Computed values

| crystal | space group | method | result |
|---|---|---|---|
| Nb6Mg3O11 | No. 164 | r²SCAN | principal component of the electric field gradient at the niobium site -13.1 ×10²¹ V/m²; asymmetry parameter of the electric field gradient at Nb 0.18; magnitude of C_Q(Nb) 101 MHz; highest Nb NQR frequency 16.9 MHz |
| BiSn8Ba2 | No. 2 | r²SCAN | principal component of the electric field gradient at the barium site 3.21 ×10²¹ V/m²; asymmetry parameter of the electric field gradient at Ba 0.46; magnitude of C_Q(Ba) 18.3 MHz; highest Ba NQR frequency 9.48 MHz; principal component of the electric field gradient at the bismuth site -68.6 ×10²¹ V/m²; asymmetry parameter of the electric field gradient at Bi 0.21 |
| NiPbK2F6 | No. 59 | r2SCAN+U | principal component of the electric field gradient at the nickel site 0.07 ×10²¹ V/m²; asymmetry parameter of the electric field gradient at Ni 0.65; magnitude of C_Q(Ni) 0.273 MHz; highest Ni NQR frequency 0.146 MHz |
| ZnNi2W | No. 123 | r²SCAN | principal component of the electric field gradient at the tungsten site -0.18 ×10²¹ V/m²; asymmetry parameter of the electric field gradient at W 0.00; principal component of the electric field gradient at the nickel site 0.33 ×10²¹ V/m²; asymmetry parameter of the electric field gradient at Ni 0.00; magnitude of C_Q(Ni) 1.30 MHz; highest Ni NQR frequency 0.650 MHz |
| BaNb2O11P2 | No. 166 | r²SCAN | principal component of the electric field gradient at the barium site -2.06 ×10²¹ V/m²; asymmetry parameter of the electric field gradient at Ba 0.00; magnitude of C_Q(Ba) 11.8 MHz; highest Ba NQR frequency 5.88 MHz; principal component of the electric field gradient at the niobium site -2.84 ×10²¹ V/m²; asymmetry parameter of the electric field gradient at Nb 0.00 |
| Hf4C2BiAs | No. 187 | r²SCAN | principal component of the electric field gradient at the carbon site 0.15 ×10²¹ V/m²; asymmetry parameter of the electric field gradient at C 0.00; principal component of the electric field gradient at the bismuth site -49.7 ×10²¹ V/m²; asymmetry parameter of the electric field gradient at Bi 0.00; magnitude of C_Q(Bi) 508 MHz; highest Bi NQR frequency 84.6 MHz |
| RhMo2Ti5 | No. 55 | r²SCAN | principal component of the electric field gradient at the molybdenum site 3.48 ×10²¹ V/m²; asymmetry parameter of the electric field gradient at Mo 0.94; magnitude of C_Q(Mo) 1.85 MHz; highest Mo NQR frequency 0.494 MHz; principal component of the electric field gradient at the rhodium site -2.44 ×10²¹ V/m²; asymmetry parameter of the electric field gradient at Rh 0.83 |
| HgAg2Cs2Cl6 | No. 166 | r2SCAN+rVV10 | principal component of the electric field gradient at the chlorine site 12.3 ×10²¹ V/m²; asymmetry parameter of the electric field gradient at Cl 0.33; magnitude of C_Q(Cl) 24.3 MHz; highest Cl NQR frequency 12.4 MHz |
| V6SiC4 | No. 63 | r²SCAN | principal component of the electric field gradient at the silicon site 1.08 ×10²¹ V/m²; asymmetry parameter of the electric field gradient at Si 0.90 |
| Ru4Nb5Ta | No. 12 | r²SCAN | principal component of the electric field gradient at the tantalum site 6.05 ×10²¹ V/m²; asymmetry parameter of the electric field gradient at Ta 0.35; magnitude of C_Q(Ta) 464 MHz; highest Ta NQR frequency 98.2 MHz |
| RuY2Sr | No. 123 | r²SCAN | principal component of the electric field gradient at the ruthenium site 3.64 ×10²¹ V/m²; asymmetry parameter of the electric field gradient at Ru 0.00; magnitude of C_Q(Ru) 40.5 MHz; highest Ru NQR frequency 12.2 MHz |
| AgSbSCl2 | No. 63 | r2SCAN+rVV10 | principal component of the electric field gradient at the silver site -13.8 ×10²¹ V/m²; asymmetry parameter of the electric field gradient at Ag 0.26; principal component of the electric field gradient at the antimony site 19.4 ×10²¹ V/m²; asymmetry parameter of the electric field gradient at Sb 0.76; magnitude of C_Q(Sb) 254 MHz; highest Sb NQR frequency 70.0 MHz |